DFT results

formula  space group  case  theory  result
Ag4Rh2HgSi  R3m  on the lattice of Li4Rh2HgSi  LDA  mean distance to the nearest neighbour 2.463 Å; mean distance from the Ag site to its first shell of neighbours 2.701 Å
SnSeTe  -  freestanding sheet, on the lattice of WSeTe  PBEsol  mean distance to the nearest neighbour 2.965 Å; height between the outermost atoms 5.005 Å; mean distance from the Sn site to its 6 nearest neighbours 3.070 Å
In2NSe  R-3m  on the lattice of In2NTe  PBE  mean distance to the nearest neighbour 2.666 Å; mean distance from the Se site to its 6 nearest neighbours 2.981 Å
ScBi2AlO6  #146  +3% biaxial strain in the (0001) plane, other dimensions held  PBE  mean distance to the nearest neighbour 2.050 Å; shortest distance from O to its first shell of neighbours 1.940 Å; longest distance from O to its first shell of neighbours 2.063 Å
Ge9Si  I-4m2  +2.4% shear strain between [001] and [100]  PBEsol  mean distance to the nearest neighbour 2.429 Å; shortest distance from Ge to its first shell of neighbours 2.403 Å; longest distance from Ge to its first shell of neighbours 2.466 Å
SnSi3  #115  +2.25% uniaxial strain along [110], other dimensions held  PBE  mean distance to the nearest neighbour 2.473 Å; shortest distance from Si to its first shell of neighbours 2.432 Å; longest distance from Si to its first shell of neighbours 2.599 Å
InGa2Al2Sb5  #160  +2% biaxial strain in the (0001) plane, other dimensions held  PBE  mean distance to the nearest neighbour 2.731 Å; shortest distance from Al to its first shell of neighbours 2.705 Å; longest distance from Al to its first shell of neighbours 2.761 Å
CdAl2GeO6  #146  +0.75% shear strain between [1-100] and [11-20]  PBE  mean distance to the nearest neighbour 1.919 Å; shortest distance from Ge to its first shell of neighbours 1.899 Å; longest distance from Ge to its first shell of neighbours 2.029 Å
PbBi2Se4  -  freestanding sheet, +3% uniaxial strain in its plane, at right angles to a shortest lattice vector  r2SCAN  mean distance to the nearest neighbour 2.946 Å; height between the outermost atoms 10.48 Å; shortest distance from Pb to its first shell of neighbours 3.063 Å; longest distance from Pb to its first shell of neighbours 3.080 Å; transverse strain in the plane -0.731 %
AsNbO4  #33  +2.4% uniaxial strain along [001], other dimensions held  PBEsol  mean distance to the nearest neighbour 1.858 Å; shortest distance from Nb to its first shell of neighbours 1.848 Å; longest distance from Nb to its first shell of neighbours 2.266 Å
Bi2Te2S  #166  +3.6% biaxial strain in the (0001) plane, other dimensions held  PBE+D3(BJ)  mean distance to the nearest neighbour 3.058 Å; shortest distance from Te to its first shell of neighbours 3.078 Å; longest distance from Te to its first shell of neighbours 3.078 Å
Ba2OI2  #72  -2.25% biaxial strain in the (001) plane, other dimensions held  PBE  mean distance to the nearest neighbour 2.931 Å; shortest distance from Ba to its first shell of neighbours 2.530 Å; longest distance from Ba to its first shell of neighbours 2.530 Å
AgCrP2Se6  -  freestanding sheet, +3.6% uniaxial strain in its plane, at right angles to a shortest lattice vector  PBEsol  mean distance to the nearest neighbour 2.307 Å; height between the outermost atoms 3.341 Å; shortest distance from Cr to its first shell of neighbours 2.515 Å; longest distance from Cr to its first shell of neighbours 2.537 Å; transverse strain in the plane -1.494 %
CdHgSSe  #156  +1.6% uniaxial strain along [0001], other dimensions held  PBEsol  mean distance to the nearest neighbour 2.578 Å; shortest distance from Cd to its first shell of neighbours 2.550 Å; longest distance from Cd to its first shell of neighbours 2.631 Å
SrSnO3  #123  on the lattice of SrRuO3  PBE  mean distance to the nearest neighbour 2.142 Å; mean distance from the Sn site to its 6 nearest neighbours 1.984 Å
In2MnFeO6  #146  on the lattice of Bi2MnFeO6  PBE  mean distance to the nearest neighbour 2.070 Å; mean distance from the In site to its 6 nearest neighbours 2.273 Å
HfZrGe2O8  #82  -1.5% uniaxial strain along [110], other dimensions held  PBE  mean distance to the nearest neighbour 1.843 Å; shortest distance from Hf to its first shell of neighbours 2.112 Å; longest distance from Hf to its first shell of neighbours 2.269 Å
TaNbS2Se2  -  freestanding sheet, +0.8% biaxial strain in its plane  LDA  mean distance to the nearest neighbour 2.490 Å; height between the outermost atoms 3.379 Å; shortest distance from Se to its first shell of neighbours 2.575 Å; longest distance from Se to its first shell of neighbours 2.583 Å
Zn4SSe2Te  #82  +2.25% uniaxial strain along [100], other dimensions held  PBE  mean distance to the nearest neighbour 2.467 Å; shortest distance from Te to its first shell of neighbours 2.643 Å; longest distance from Te to its first shell of neighbours 2.644 Å
Mg2Cd3O5  #119  on the lattice of Mg2Zn3O5  PBEsol  mean distance to the nearest neighbour 1.959 Å; mean distance from the Cd site to its 4 nearest neighbours 2.069 Å
InAl3As4  #215  +2.25% uniaxial strain along [001], other dimensions held  PBE  mean distance to the nearest neighbour 2.531 Å; shortest distance from In to its first shell of neighbours 2.655 Å; longest distance from In to its first shell of neighbours 2.655 Å
InGaN2  #115  +1.8% shear strain between [110] and [001]  PBEsol  mean distance to the nearest neighbour 2.011 Å; shortest distance from Ga to its first shell of neighbours 1.969 Å; longest distance from Ga to its first shell of neighbours 1.976 Å
L12 TaIr3  #221  +2.25% biaxial strain in the (001) plane, other dimensions held  r2SCAN  mean distance to the nearest neighbour 2.792 Å; shortest distance from Ir to its first shell of neighbours 2.792 Å; longest distance from Ir to its first shell of neighbours 2.823 Å
ZrSSe  -  freestanding sheet  PBE  mean distance to the nearest neighbour 2.616 Å; height between the outermost atoms 3.030 Å; lattice constant a 3.740 Å; mean distance from the Zr site to its 6 nearest neighbours 2.640 Å